DFT results

Calculations on FrRb4I5 in R-3m with r2SCAN shifted to the HSE06 gap with spin–orbit coupling yield a refractive index n (λ → ∞) of 1.71, a high-frequency dielectric constant of 2.91, a real part of the complex refractive index at 589 nm of 1.75, a long-wavelength birefringence of 0.003, a birefringence value (Δn) at λ = 589 nm of 0.004 and an Abbe number (νd) of 26.
Calculations on C18H26N4O10S2 in P-1 with r2SCAN+rVV10 shifted to the HSE06 gap yield a refractive index n (λ → ∞) of 1.73, a high-frequency dielectric constant of 2.98, a real part of the complex refractive index at 589 nm of 1.77, a long-wavelength birefringence of 0.178, a birefringence value (Δn) at λ = 589 nm of 0.210 and an Abbe number (νd) of 23.
With r2SCAN+U shifted to the HSE06 gap, we obtain for Cr3B7O13F in F-43c a refractive index n (λ → ∞) of 1.67, a high-frequency dielectric constant of 2.80, a real part of the complex refractive index at 589 nm of 1.69, an Abbe number (νd) of 74, a photon energy hν at the 1 per micron onset of direct absorption of 4.84 eV and a computed E_onset − Eg of 0.01 eV.
With r2SCAN shifted to the HSE06 gap, we obtain for KMnTiS3 in P-1 a refractive index n (λ → ∞) of 2.56, a high-frequency dielectric constant of 6.57, a real part of the complex refractive index at 589 nm of 3.04, a long-wavelength birefringence of 0.562, a birefringence value (Δn) at λ = 589 nm of 1.668 and a photon energy hν at the 1 per micron onset of direct absorption of 1.81 eV.
With r2SCAN shifted to the HSE06 gap, we obtain for Eu(BH4)2 (europium(II) borohydride) in Pbcn a refractive index n (λ → ∞) of 1.70, a high-frequency dielectric constant of 2.90, a real part of the complex refractive index at 589 nm of 1.74, a long-wavelength birefringence of 0.031, a birefringence value (Δn) at λ = 589 nm of 0.036 and an Abbe number (νd) of 23.
With r2SCAN shifted to the HSE06 gap, we obtain for delafossite AgInO2 in R-3m a refractive index n (λ → ∞) of 2.15, a high-frequency dielectric constant of 4.61, a real part of the complex refractive index at 589 nm of 2.23, a long-wavelength birefringence of 0.076, a birefringence value (Δn) at λ = 589 nm of 0.100 and a photon energy hν at the 1 per micron onset of direct absorption of 3.52 eV.
With r2SCAN+rVV10 shifted to the HSE06 gap, we obtain for RbYCl4 in C2/c a refractive index n (λ → ∞) of 1.66, a high-frequency dielectric constant of 2.76, a real part of the complex refractive index at 589 nm of 1.69, a long-wavelength birefringence of 0.038, a birefringence value (Δn) at λ = 589 nm of 0.042 and an Abbe number (νd) of 42.
With r2SCAN+U shifted to the HSE06 gap, we obtain for NiCo3O8 in C2/m a refractive index n (λ → ∞) of 2.82, a high-frequency dielectric constant of 7.95, a real part of the complex refractive index at 589 nm of 3.16, a long-wavelength birefringence of 0.064, a birefringence value (Δn) at λ = 589 nm of 0.051 and a photon energy hν at the 1 per micron onset of direct absorption of 2.66 eV.
Calculations on K2CuPdF6 in I4/mmm with r2SCAN shifted to the HSE06 gap yield a refractive index n (λ → ∞) of 1.77, a high-frequency dielectric constant of 3.14, a real part of the complex refractive index at 589 nm of 1.86, a long-wavelength birefringence of 0.057, a birefringence value (Δn) at λ = 589 nm of 0.075 and an Abbe number (νd) of 11.
With r2SCAN+U shifted to the HSE06 gap, we obtain for CeScCl5 in P21/m a refractive index n (λ → ∞) of 2.56, a high-frequency dielectric constant of 6.58, a real part of the complex refractive index at 589 nm of 1.42, a long-wavelength birefringence of 1.026, a birefringence value (Δn) at λ = 589 nm of 1.752 and a photon energy hν at the 1 per micron onset of direct absorption of 1.02 eV.
With r2SCAN shifted to the HSE06 gap, we obtain for Ca2(HF)2(AsF6)(HF2)2F in P4322 a refractive index n (λ → ∞) of 1.40, a high-frequency dielectric constant of 1.97, a real part of the complex refractive index at 589 nm of 1.41, a long-wavelength birefringence of 0.021, a birefringence value (Δn) at λ = 589 nm of 0.021 and an Abbe number (νd) of 110.
Calculations on NaGaWO5 in C2/c with r2SCAN shifted to the HSE06 gap yield a refractive index n (λ → ∞) of 2.04, a high-frequency dielectric constant of 4.14, a real part of the complex refractive index at 589 nm of 2.11, a long-wavelength birefringence of 0.037, a birefringence value (Δn) at λ = 589 nm of 0.050 and an Abbe number (νd) of 20.